Formula & Space group & Method & Theoretical bandgap [eV] \\
\hline
monoclinic Cs20As4PoS15F8 & Cm & HSEsol & 2.56 \\
rhombohedral YInTe2 & R-3m & HSE06 & 0.25 \\